Simulation summary

Within r²SCAN+D3(BJ), rock-salt BaO (Fm-3m, no. 225) is found to have a conduction-band effective mass of 0.50 m_0. In the lab, BaO (phase not stated) shows an electron mass of 0.86 m_e (500 to 700 K, polaron, Hall mobility).
Within HSEsol, CsKS (P4/nmm, no. 129) is found to have a conduction-band effective mass of 0.31 m_0.
Within r2SCAN, Pb4SnSe2Te3 (Imm2, no. 44) is found to have a conduction-band effective mass of 0.15 m_0.
Within rVV10, α-ZrNCl (remark: doubtful) is found to have a conduction-band effective mass of 0.54 m_0.
Within rev-vdW-DF2, WMoSSe3 (P21/m) (remark: doubtful) is found to have a conduction-band effective mass of 0.81 m_0.
Li5CuO4 (P-1, no. 2) was studied in PBEsol+U+D3(BJ) (remark: doubtful), where its conduction-band effective mass equals 1.34 m_0.
Within r2SCAN, Rb2NaAs (P63/mmc) is found to have a conduction-band effective mass of 0.14 m_0.
RbNaTlBi (R3m) was studied in TM, where its conduction-band effective mass equals 0.30 m_0.
MgLaCuP2 (P3m1) was studied in PBEsol, where its conduction-band effective mass equals 0.47 m_0.
Ti3Ni3PtBi4 (Cm) was studied in PBEsol (remark: doubtful: the gap is so narrow that the bands may be inverted), where its conduction-band effective mass equals 0.57 m_0.
Within rVV10, a nanosheet of HfTeSe4 (P2/m, no. 10) (4-layer slab) is found to have a conduction-band effective mass of 0.16 m_0.
Within LDA, Tl5InS4 (C2/m, no. 12) is found to have a conduction-band effective mass of 0.35 m_0.
Within PBEsol, Rb4KH5 (R-3m, no. 166) (remark: doubtful) is found to have a conduction-band effective mass of 0.47 m_0.
Within LDA, Pb2Ca2SbBiS (I4mm, no. 107) is found to have a conduction-band effective mass of 0.20 m_0.
Ba3SrLa4N4Se4 (P1, no. 1) was studied in r2SCAN, where its conduction-band effective mass equals 0.50 m_0.
Mg2TaN3 (C2/m, no. 12) was studied in HSE06, where its conduction-band effective mass equals 0.39 m_0.
GaB4As5 (Imm2, no. 44) was studied in HISS (remark: doubtful), where its conduction-band effective mass equals 0.30 m_0.
Within TM, Ca8BiSbTe4Br2 (C222, no. 21) is found to have a conduction-band effective mass of 0.33 m_0.
Within HISS, MgCdZnSe3 (P63mc) is found to have a conduction-band effective mass of 0.16 m_0.
In3Al2PSb4 (Cm, no. 8) was studied in r2SCAN, where its conduction-band effective mass equals 0.07 m_0.
Within r2SCAN, Al5PAsSb3 (R3m, no. 160) is found to have a conduction-band effective mass of 0.16 m_0.
AgZnPS3O (P1, no. 1) was studied in LMBJ, where its conduction-band effective mass equals 1.22 m_0.
Within r2SCAN, Be3HgTe2S2 (Cmm2, no. 35) is found to have a conduction-band effective mass of 0.18 m_0.
Within HSE06+D3(BJ), a nanosheet of Te2Se (P6_3mc, no. 186) (1-layer slab) is found to have a conduction-band effective mass of 0.11 m_0.
Within HSE06, Zn3Se2Te (Cc) is found to have a conduction-band effective mass of 0.13 m_0.
A nanosheet of AlAsSiS (P3m1, no. 156) (3-layer slab) was studied in HSE06+D3, where its conduction-band effective mass equals 0.67 m_0.
PtGaS (P2_1, no. 4) was studied in PBEsol (remark: doubtful: the gap is so narrow that the bands may be inverted), where its conduction-band effective mass equals 0.48 m_0.
CaMg5Se6 (C2/m) was studied in PBEsol, where its conduction-band effective mass equals 0.34 m_0.
MgHfO3 (R-3, no. 148) was studied in AM05, where its conduction-band effective mass equals 1.93 m_0.
Within r2SCAN, Cs2K4I5Br (Amm2, no. 38) is found to have a conduction-band effective mass of 0.37 m_0.
Within PBEsol+D3(BJ), Ba4Sr4Si3Ge (P-43m, no. 215) is found to have a conduction-band effective mass of 0.18 m_0.
Within PBEsol, Li4Sr4Bi3Sb (I4mm) (remark: doubtful) is found to have a conduction-band effective mass of 0.15 m_0.